formula  symmetry  case  theory  result
Ni$_7$Al$_3$  C2/m  -  hybrid DFT (HSE06)  average DOS within approximately ±0.2 eV of the Fermi level 0.312 states/eV per atom
DyCd$_2$  P6/mmm  -  DFT (LDA)  average DOS within approximately ±0.2 eV of the Fermi level 5.313 states/eV per atom; mean Fermi velocity ⟨v$_F$⟩ 0.706 10⁵ m/s; spin polarization near the Fermi level -87.93 %; largest on-site spin moment 4.629 Bohr magnetons
FeCoGaSi  F-43m  -  DFT (LDA)  average DOS within approximately ±0.2 eV of the Fermi level 0.599 states/eV per atom; mean Fermi velocity ⟨v$_F$⟩ 2.293 10⁵ m/s
Cu2NiAsS4  I-42m  (100) surface, 7.8 Å film  vdW-DF-C09  average DOS within approximately ±0.2 eV of the Fermi level 0.557 states/eV per atom